Within r²SCAN0, orthorhombic lutetium orthoaluminate [Imma] is found to have a theoretical largest gap near EF of 7.454 eV and a theoretical energy gap between occupied and unoccupied states of 7.454 eV. Within PBEsol+D3(BJ), orthorhombic ZnBeTe2 [Pmc21] is found to have an atomic volume of 24 Å3/atom. Within PBEsol, rhombohedral Cu2CaSi [R-3m] is found to have an atomic volume of 18 Å3/atom. Within PBEsol, tetragonal GaAgCa2Se4 [I-42m] is found to have a formation energy from the elements of -1.0 eV atom⁻¹. Within SOGGA, the neutral V_Ta defect (next to 1 Co, 4 Mo and 3 Ru) in rhombohedral CoRuMo2Ta4 [R-3m] (32-atom cell) is found to have a mean density of states in a window of roughly ±0.4 eV centred on EF of 0.658 states/eV per atom, a spin polarization P close to the Fermi level of 8.37 %, a M_tot per cell of 0.939 μB and a maximum atom-resolved spin moment of 0.495 μB. Within r2SCAN, the Mn_Co defect (next to 8 Al) in orthorhombic Al3Co4Ge [Pmmm] (1 in 16) is found to have a substitutional energy of 0.9 eV. Within r2SCAN, the (11-20) facet of hexagonal Pd5Pt [P-6m2] (5.4 Å film) is found to have an average nearest-neighbor distance ⟨dNN⟩ of 2.632 Å, a film thickness (nucleus to nucleus) of 4.026 Å and a smallest interatomic separation of 2.486 Å. Within PET-OMat-S (machine-learned potential), the (100) facet of tetragonal FeCuSb [P4/nmm] (7.7 Å film) is found to have a surface energy γ of 1.0 J m-2. Within SG4, trigonal SnPb2STe2 [P-3m1] (remark: doubtful: it includes the strain energy of another functional's geometry) is found to have a formation energy from the elements of -0.4 eV atom⁻¹. The (100) facet of tetragonal AlZnZr2 [I4/mmm] (8.6 Å film) was studied in HSE06, where its WF equals 3.8 eV. The neutral v_V defect in hexagonal W2VCN2 [P-6m2] (24-atom cell) was studied in PBEsol, where its mean density of states in a window of roughly ±0.4 eV centred on EF equals 0.339 states/eV per atom. A substitutional vanadium impurity at the Zr site in rhombohedral ZrNa2TeO6 [R-3] (1 in 4) was studied in MGGAC, where its optical reflectance for 589 nm light equals 11.57 %, its index of refraction at 589 nm equals 2.024, its k (589 nm) equals 0.101, its index of refraction at 193 nm equals 2.081 and its k (193 nm) equals 0.793. The (110) facet of tetragonal Pd3Pt5 [P4/mmm] (9.8 Å film) was studied in HSEsol, where its WF equals 5.6 eV. Within SOGGA, the (001) facet of tetragonal BiYLa [I4/mmm] (8.9 Å film) (remark: doubtful: it includes the strain energy of another functional's geometry) is found to have a surface energy γ of 0.8 J m-2. Within LDA, the (110) facet of chalcopyrite SnMgSb2 (6.9 Å film) is found to have an IP of 4.9 eV. Sn substituting for Al (site 6 of 7) in MoAl4 [Cm] (1 in 24) was studied in LDA (remark: doubtful: it includes the strain energy of another functional's geometry), where its substitutional energy equals 0.7 eV. The (110) surface of Zn3Al [P4/mmm] (7.8 Å film) was studied in PBEsol, where its surface energy γ equals 1.1 J m-2. Within SG4, the (001) facet of orthorhombic Zn2YGe2 [Cmcm] (7.9 Å film) is found to have a WF of 3.9 eV. Within r2SCAN, the (100) facet of CaCl2-type platinic oxide (8.9 Å film) is found to have a WF of 6.9 eV. Within HSE06, monoclinic Ca2N2I [C2/c] is found to have a theoretical VBM–CBM gap of 0.0 eV. Hg substituting for Al in MnAl [P4/mmm] (1 in 16) was studied in PBEsol, where its substitutional energy equals 1.7 eV. A (001) film of PtCo (about 7 Å thick, with Rh for the outermost Pt) was studied in PBEsol+DMFT, where its largest lasting magnetic moment of any d shell in the paramagnetic regime equals 1.196 μB, its largest instantaneous d-shell moment m_inst equals 1.780 μB and its quasiparticle mass enhancement equals 2.611. Within r²SCAN+D3(BJ), a neutral In vacancy (site 1 of 4) in In4Ga2PAs5 [P1] (36-atom cell, from the pure elements) is found to have a formation enthalpy of 3.7 eV. Within HSEsol, SrTeSe [Cc] is found to have a theoretical VBM–CBM gap of 1.1 eV.